DFT results

crystal, case, functional, remark, result
Al(CH3)3I adsorbed on the Mo(321) surface, -, RPBE//rev-vdW-DF2, "the same calculation in rev-vdW-DF2 missed its lab check; some starts fell apart, so it may be short-lived", "formation energy relative to Al(s), CH4(g), HI(g) and H2(g) -0.08 eV"
Al(CH3)Cl adsorbed on the Al/Co-terminated CoAl(110) surface, -, optB88-vdW//rev-vdW-DF2, the same calculation in rev-vdW-DF2 missed its lab check, "formation energy relative to Al(s), CH4(g), HCl(g) and H2(g) -2.32 eV"
Ni(NO) adsorbed on Ni(111), -, rev-vdW-DF2, this method missed its lab check; a ligand is bound by another atom than usual, "formation energy relative to Ni(s), NH3(g), H2O(g) and H2(g) 2.74 eV"
SiCl2F adsorbate on Ni-terminated δ-Ni2Si(100) (lattice axes b < a < c), -, r2SCAN+rVV10//rev-vdW-DF2, the same calculation in rev-vdW-DF2 missed its lab check, "ΔE_form (ref. HF(g), SiH4(g), HCl(g), H2(g)) -4.54 eV"
F on O's site in amorphous In-Ga-Zn oxide (In:Ga:Zn = 3:2:1), "at an O site originally bonded to Ga at 1.82 Å, Zn at 1.88 Å, In at 2.14 Å, Fermi level at the conduction band minimum, against ½F2 and ½O2", HISS, a learned potential made the glass; not checked against measurements; one site in one model, "defect formation energy, q = +1 -0.58 eV; defect formation energy, q = -1 0.69 eV"
Ti(CH3CH(CH3)O)3 adsorbed on Si/Ti-terminated Ti5Si3(0001), -, optB88-vdW//rev-vdW-DF2, the same calculation in rev-vdW-DF2 missed its lab check; the program warned about an electronic state, "formation energy relative to Ti(s), CH4(g), H2O(g) and H2(g) -0.88 eV"
CH3CHC adsorbed on C49 TiSi2(021) with Si termination (a < c < b setting), -, optB88-vdW//rev-vdW-DF2, the same calculation in rev-vdW-DF2 missed its lab check, formation energy relative to CH4(g) and H2(g) 2.62 eV
C2H5 adsorbed on Si-terminated hexagonal MoSi2(10-11), -, r2SCAN+rVV10//rev-vdW-DF2, the same calculation in rev-vdW-DF2 missed its lab check, formation energy relative to CH4(g) and H2(g) 0.60 eV
CH3C(CH)OH adsorbed on Ni/Si-terminated NiSi(111), -, rev-vdW-DF2, this method missed its lab check, "formation energy taking CH4(g), H2O(g) and H2(g) as reference states 2.21 eV"
substitutional fluorine impurity (F_O) in amorphous InGaZnO4 prepared by melt quenching at 3 K/ps, "EF at CBM, vs. ½F2 and ½O2, original O-site coordination: 1 Zn (1.98 Å) + 3 In (2.15, 2.17, 2.19 Å)", DFT-r2SCAN, a learned potential made the glass; not checked against measurements; one site in one model, "defect formation energy, q = +1 -1.37 eV; defect formation energy, q = -1 1.50 eV"
CH3C(CH)O adsorbed on the Ru(10-15) surface, -, rev-vdW-DF2, this method missed its lab check, "formation energy taking CH4(g), H2O(g) and H2(g) as reference states 1.84 eV"
CH2NCHC adsorbed on the Co/Si-terminated CoSi(100) surface, -, optB88-vdW//rev-vdW-DF2, the same calculation in rev-vdW-DF2 missed its lab check, "formation energy taking CH4(g), NH3(g) and H2(g) as reference states 4.01 eV"
H interstitial near the amorphous Al2O3/amorphous SiO2 interface, "4.9 Å from interface 2 in a-Al2O3, bonded to 1 O for q = +1 and to 2 Al for q = -1, EF at the VBM of a-Al2O3, relative to H2 molecules", DFT-HSE06, "one site in one model; the H stays a proton, with its electrons on the stack's own atoms; not checked against measurements", formation energy (q = 0) 2.13 eV
RhCl(PF3) on the (111) surface of rhodium precovered with 2.0 CN species per nm², in-plane cell area 1.01 nm², rev-vdW-DF2, this method missed its lab check on clean surfaces, "reaction energy of formation from solid rhodium and the gases HCl, HF, PH3 and H2 -3.81 eV; adsorption energy penalty vs. the clean surface (positive = weaker binding) -0.61 eV"
substitutional nitrogen impurity (N_O) in an amorphous oxide of In and Ga in the atomic ratio 1:1, "O site originally coordinated by three Ga (1.89, 1.92, 2.20 Å) and one In (2.16 Å), EF at the CBM, relative to ½N2 and ½O2", HISS, "a learned potential made the glass; not checked against measurements, and a related check on crystals missed; a single hole may be bound too weakly; one site in one model", "defect formation energy, q = 0 5.05 eV"
CCHCHCC adsorbed on the Al/Ni-terminated NiAl(110) surface, -, rev-vdW-DF2, this method missed its lab check, formation energy relative to CH4(g) and H2(g) 7.39 eV
interstitial N2 in amorphous In-Ga-O (In:Ga = 2:1), "relative to N2 gas with EF at the conduction band minimum, for a void-adjacent site whose q = 0 configuration is molecular N2 with neither N metal-bound", HISS, a learned potential made the glass; not checked against measurements; without dispersion; one site in one model, "defect formation energy, q = 0 2.27 eV"
CH2CH(ads) on C-precovered Ir(111) with an C areal density of 3.9 × 10^14 cm⁻², in-plane cell area 1.03 nm², RPBE//rev-vdW-DF2, the same calculation in rev-vdW-DF2 missed its lab check on clean surfaces; the search may have missed a lower arrangement of the layer, formation energy relative to CH4(g) and H2(g) 2.56 eV
AlH(N(CH3)2) adsorbed on Al/Sc-terminated Al3Sc(111), -, RPBE//rev-vdW-DF2, the same calculation in rev-vdW-DF2 missed its lab check, "formation energy relative to Al(s), CH4(g), NH3(g) and H2(g) 1.80 eV"
"MoI2 adsorbate on Mo5Si3(110), Si-terminated", -, r2SCAN+rVV10//rev-vdW-DF2, the same calculation in rev-vdW-DF2 missed its lab check, formation energy E_f with respect to solid molybdenum and gaseous HI and H2 -3.82 eV
CH2CN adsorbed on the W(110) surface, -, optB88-vdW//rev-vdW-DF2, the same calculation in rev-vdW-DF2 missed its lab check, "formation energy taking CH4(g), NH3(g) and H2(g) as reference states 1.05 eV"
Ru(EtCp) adsorbed on Al-terminated RuAl(100), -, rev-vdW-DF2, this method missed its lab check, formation energy E_f with respect to solid ruthenium and gaseous CH4 and H2 5.76 eV
Ti(cyclo[CCHCHCHCH])Cl3 adsorbed on Al-terminated Al3Ti(110), -, RPBE//rev-vdW-DF2, the same calculation in rev-vdW-DF2 missed its lab check, "formation energy relative to Ti(s), CH4(g), HCl(g) and H2(g) 2.30 eV"
substitutional chlorine impurity (Cl_O) in an amorphous oxide of In and Zn in the atomic ratio 1:2, "for EF at the conduction band minimum and ½Cl2 and ½O2 reservoirs, at the oxygen site formerly bound to zinc at 1.87 and 1.89 Å and indium at 2.13 Å", DFT-HSE06, a learned potential made the glass; not checked against measurements; one site in one model; in a larger cell the conduction band may take its electrons; includes a lasting rearrangement of the glass, "defect formation energy, q = -1 2.67 eV"